Calculated properties

Compound & Symmetry & System & Theory & Volume per atom [Å³ per atom] \\
\hline
TaAu5 & P4/mmm & +0.75% uniaxial strain along [100] & DFT (LDA) & 16.6 \\
Cu7Pd3 & C2/m, #12 & under uniaxial strain of -2.4% in the [001] direction & MACE-MPA-0 (machine-learned potential) & 13.0 \\